Computed values

With AM05, we obtain for a neutral H interstitial in La3MoO6 (R-3) (40-atom cell) (remark: not the ground state) a calculated max. energy gap near E<sub>F</sub> of 0.518 eV and a calculated E<sub>gap</sub> (HOMO-LUMO) of 0.518 eV.
Calculations on a Hf-for-Ti substitution in monoclinic O8 Si2 Ti1 Zr1 (Cm, #8) (1 in 4) with GW (G0W0 from r2SCAN) yield a calculated max. energy gap near E<sub>F</sub> of 5.555 eV and a calculated E<sub>gap</sub> (HOMO-LUMO) of 5.555 eV.